r2SCAN+rVV10 with HSE06 band edges run on film of molybdenum(110) on zirconium silicate (100) (zircon structure) finished: electron barrier = 1.91 eV
r2SCAN+rVV10 with HSE06 band edges run on 1L-h-BN/thallium(10-10) interface finished: electron barrier = 2.272 eV, hole barrier = 3.349 eV